crystal  case  functional  remark  result
wurtzite AlN with Ca on 8.33% of the cation sites and Zr on 8.33% of the cation sites  stress-free, one quasi-random Al40Ca4Zr4N48 cell, uniform polarization reversal through the layered hexagonal structure  r2SCAN+rVV10  -  transition-state volume per cation 21.30 Å³; c/a (TS) 1.274; computed VBM–CBM gap (at the transition state) 2.12 eV
GaN (zinc blende, compensating vacancies: 4.17% of cation sites, 4.17% of N sites)  Ga$_{46}$N$_{46}$ periodic cell, no epitaxial constraint, relaxed lattice  r2SCAN+rVV10  -  volume/cation 22.81 Å³
hexagonal wurtzite AlN having Zn on 6.25% of its cation sites and compensating vacancies on 2.08% of its N sites  zero external stress, single Al$_{45}$Zn$_3$N$_{47}$ SQS cell, concerted ferroelectric switching via layered hexagonal geometry  r2SCAN+rVV10  -  transition-state volume per cation 19.88 Å³; c/a (TS) 1.304; computed VBM–CBM gap (at the transition state) 1.32 eV
Hf$_{0.5}$Zr$_{0.5}$O$_2$ in the tetragonal P42/nmc phase with 6.25% aluminum and 6.25% tantalum substitution on the cation sublattice  no applied stress, one SQS realization with cell contents Hf$_{14}$Zr$_{14}$Al$_2$Ta$_2$O$_{64}$  r2SCAN+rVV10  the tetragonal cell is distorted, and is tetragonal only on average  volume/cation 33.35 Å³
Ca/Hf co-doped rocksalt AlN with 25% Ca and 25% Hf on the cation sites  no applied stress, one SQS realization with cell contents Al$_{24}$Ca$_{12}$Hf$_{12}$N$_{48}$  r2SCAN+rVV10  -  volume/cation 21.92 Å³
HfO$_2$:(Gd,Ta) in the polar Pca2₁ phase, on 6.25% and 6.25% of cation sites respectively  no applied stress, one SQS realization with cell contents Hf$_{28}$Gd$_2$Ta$_2$O$_{64}$  r2SCAN+rVV10  -  volume/cation 33.41 Å³; mean displacement of the anions along the polar axis from the cubic fluorite positions 0.286 angstrom
wurtzite GaN alloyed with Gd at 8.33% of the cation sites  no applied stress, one SQS realization with cell contents Ga$_{44}$Gd$_4$N$_{48}$  r2SCAN+rVV10  -  volume/cation 23.65 Å³; axial ratio 1.614; average internal parameter u 0.3792
Mg/Nb co-doped rocksalt GaN with 4.17% Mg and 2.08% Nb on the cation sites  no applied stress, one SQS realization with cell contents Ga$_{45}$Mg$_2$NbN$_{48}$  r2SCAN+rVV10  -  volume/cation 18.81 Å³
wurtzite GaN alloyed with Sc at 50% of the cation sites  Ga$_{24}$Sc$_{24}$N$_{48}$ SQS (one configuration), (0001) film strained biaxially by +2%, homogeneous +P to -P or reverse switching through the layered hexagonal structure  r2SCAN+rVV10  -  transition-state volume per cation 23.70 Å³; c/a (TS) 1.332; computed VBM–CBM gap (at the transition state) 1.72 eV
layered hexagonal polymorph of AlN (kept unbuckled) with scandium on 50% of all metal sites and every other basal plane left dopant-free  Al$_{24}$Sc$_{24}$N$_{48}$ periodic cell, no epitaxial constraint, relaxed lattice  r2SCAN+rVV10  -  volume/cation 23.29 Å³; axial ratio 1.234
h-BN-like Al$_{0.67}$Sc$_{0.33}$N with 4.17% In substitution on the cation sublattice, layers constrained to be planar  no applied stress, one SQS realization with cell contents Al$_{30}$Sc$_{16}$In$_2$N$_{48}$  r2SCAN+rVV10  -  volume/cation 22.20 Å³; axial ratio 1.253
Hf$_{0.5}$Zr$_{0.5}$O$_2$ (polar orthorhombic Pca2₁) doped with Ca on 3.12% of the cation sublattice and charge-balanced by vacancies on 1.56% of O sites  (001) film, 0% biaxial strain, one Zr$_{16}$Hf$_{15}$CaO$_{63}$ SQS, lowest-barrier unconstrained switching path found, 32 f.u.  r2SCAN+rVV10  -  transition-state volume per cation 33.79 Å³; computed VBM–CBM gap (at the transition state) 4.05 eV
B-doped wurtzite AlN with B on 25% of cation sites, filling adjacent (0001) planes one after another  unstressed, Al$_{36}$B$_{12}$N$_{48}$ simulation cell, collective (uniform) polarization switching through a layered hexagonal intermediate structure  r2SCAN+rVV10  -  transition-state volume per cation 18.84 Å³; c/a (TS) 1.246; computed VBM–CBM gap (at the transition state) 3.47 eV
tetragonal (P42/nmc) ZrO2  clamped to the polar phase's (001) plane at +1% biaxial strain, in its own lowest orientation  r2SCAN+rVV10  -  volume/cation 34.40 Å³; (σ$_{xx}$ + σ$_{yy}$)/2 with z along the plane normal, tensile positive 4.9 GPa
B3-type GaN with cation-site occupancies of 33.3% Mg and 16.7% Nb  no applied stress, one SQS realization with cell contents Ga$_{24}$Mg$_{16}$Nb$_8$N$_{48}$  r2SCAN+rVV10  -  volume/cation 24.63 Å³
Hf$_{0.5}$Zr$_{0.5}$O$_2$ (polar orthorhombic Pca2₁) doped with Sc on 6.25% of the cation sublattice and charge-balanced by vacancies on 1.56% of O sites  (111) epitaxial film, -3% biaxial strain, alloy modeled by one Hf$_{15}$Zr$_{15}$Sc$_2$O$_{63}$ SQS  r2SCAN+rVV10  -  volume/cation 32.38 Å³; mean displacement of the anions along the polar axis from the cubic fluorite positions 0.284 angstrom; (σ$_{xx}$ + σ$_{yy}$)/2 with z along the plane normal, tensile positive -13.0 GPa